* (111)-oriented CdF2 surface, reaction Cd* + 2 F* + pyridine(g) → Cd vacancy + CdF2(py)(g) (py = pyridine) at a top Cd atom (originally bonded to 7 F), surface area of 1.50 nm² per cell: rev-vdW-DF2//r2SCAN+rVV10 (remark: not checked against measurements) net reaction energy per atom removed 2.91 eV
* (110)-oriented ZnF2 surface, reaction Zn* + 2 F* + 2 NMe3(g) → Zn vacancy + ZnF2(NMe3)2(g) at a top Zn atom (originally bonded to 5 F), surface area of 1.65 nm² per cell: r2SCAN+rVV10 (remark: not checked against measurements) net reaction energy per atom removed 1.81 eV
* GaF3(01-12) at its fivefold site, reaction Ga* + 3 F* + 2 H2O(g) → Ga vacancy + GaF(OH)2(g) + 2 HF(g) at a top Ga atom (originally bonded to 5 F), 2.01 nm² cell: r2SCAN+rVV10 (remark: this method missed its lab check on which materials etch) net reaction energy per atom removed 5.14 eV
* BaF2(s) (Fm-3m), etch reaction BaF2(s) + H2(g) → BaHF(g) + HF(g): rev-vdW-DF2//r2SCAN+rVV10 (remark: only r2SCAN+rVV10 has a lab check's verdict) net reaction energy per atom removed 6.04 eV
* F-terminated m-HfO2(-111) (18.3 F nm⁻²), reaction Hf* + 4 F* + 3 Zn(C2H5)2(g) → Hf vacancy + HfF(C2H5)3(g) + 3 ZnF(C2H5)(g) at a top Hf atom (originally bonded to 6 F; already out on the surface, 6.3 Å from its lattice site), reconstructed surface, 1.31 nm² cell: r2SCAN+rVV10 (remark: this method missed its lab check on which materials etch; the surface has many rebuilt forms, and lower ones may exist; the surface is metastable, as it has a lower form) net reaction energy per atom removed 6.11 eV
* (01-12)-oriented InF3 surface, reaction In* + 3 F* + iPrOH(g) → In vacancy + InF2(OiPr)(g) + HF(g) at a top In atom (originally bonded to 6 F), surface area of 1.17 nm² per cell: HSE06-D3(BJ)//r2SCAN+rVV10 (remark: r2SCAN+rVV10 missed its lab check on which materials etch) net reaction energy per atom removed 5.01 eV
* adsorbate-free α-Al2O3(0001), reaction Al* + 3 HCl(g) + THF(g) → Al vacancy holding 3 H + AlCl3(THF)(g) at a top Al atom (originally bonded to 3 O), surface area of 1.37 nm² per cell: RPBE//r2SCAN+rVV10 (remark: not checked against measurements) net reaction energy per atom removed -2.30 eV
* fluorinated β-Ga2O3(010) with 11.6 F/nm², reaction Ga* + 3 F* + 2 NH3(g) → Ga vacancy + GaF(NH2)2(g) + 2 HF(g) at a top Ga atom (originally bonded to 3 F and 2 O), surface area of 1.37 nm² per cell: r2SCAN+rVV10 (remark: this method missed its lab check on which materials etch; the surface is metastable, as it has a lower form) net reaction energy per atom removed 5.72 eV
* LaCl3(10-10), reaction La* + 3 Cl* + 2 CF3COOH(g) → La vacancy + LaCl(CF3COO)2(g) + 2 HCl(g) at a top La atom (originally bonded to 8 Cl), 1.96 nm² cell: HSE06-D3(BJ)//r2SCAN+rVV10 (remark: r2SCAN+rVV10 missed its lab check on which materials etch) net reaction energy per atom removed 4.75 eV
* α-AlF3(01-12) decorated with a single added AlF3 unit, reaction Al* + 3 F* + 2 iPrOH(g) → AlF(OiPr)2(g) + 2 HF(g) at the added Al atom (originally bonded to 5 F), surface area of 1.92 nm² per cell: RPBE//r2SCAN+rVV10 (remark: r2SCAN+rVV10 missed its lab check on which materials etch) net reaction energy per atom removed 2.95 eV
* (111)-oriented SrF2 surface, reaction Sr* + 2 F* + iPrOH(g) → Sr vacancy + SrF(OiPr)(g) + HF(g) at a top Sr atom (originally bonded to 7 F), surface area of 1.29 nm² per cell: HSE06-D3(BJ)//r2SCAN+rVV10 (remark: r2SCAN+rVV10 missed its lab check on which materials etch) net reaction energy per atom removed 7.31 eV
* (001)-oriented SnF4 surface, reaction Sn* + 4 F* + 2 CH3SH(g) → Sn vacancy + SnF2(SCH3)2(g) + 2 HF(g) at a top Sn atom (originally bonded to 6 F), surface area of 1.65 nm² per cell: HSE06-D3(BJ)//r2SCAN+rVV10 (remark: r2SCAN+rVV10 missed its lab check on which materials etch) net reaction energy per atom removed 3.30 eV
* (100)-oriented LiF surface, reaction Li* + F* + CF3COOH(g) → Li vacancy + Li(CF3COO)(g) + HF(g) at a top Li atom (originally bonded to 5 F), surface area of 1.18 nm² per cell: RPBE//r2SCAN+rVV10 (remark: r2SCAN+rVV10 missed its lab check on which materials etch) net reaction energy per atom removed 2.69 eV
* α-PdCl2(110) surface, reaction Pd* + 2 Cl* + 2 H2(g) → Pd vacancy + PdH2(g) + 2 HCl(g) at a top Pd atom (originally bonded to 4 Cl), surface area of 1.55 nm² per cell: rev-vdW-DF2//r2SCAN+rVV10 (remark: r2SCAN+rVV10 missed its lab check on which materials etch) net reaction energy per atom removed 4.98 eV
* NiF2(s) (P42/mnm), etch reaction NiF2(s) + 2 HCOOH(g) → Ni(HCOO)2(g) + 2 HF(g): rev-vdW-DF2//r2SCAN+rVV10 (remark: only r2SCAN+rVV10 has a lab check's verdict; another spin state is close in energy) net reaction energy per atom removed 2.00 eV
* amorphous ZrF4 (a-ZrF4), reaction Zr* + 4 F* + 4 Hhfac(g) → Zr vacancy + Zr(hfac)4(g) + 4 HF(g) at a top Zr atom (originally bonded to 6 F), surface area of 1.39 nm² per cell: r2SCAN+rVV10 (remark: this method missed its lab check on which materials etch; one site of one small amorphous model) net reaction energy per atom removed 2.37 eV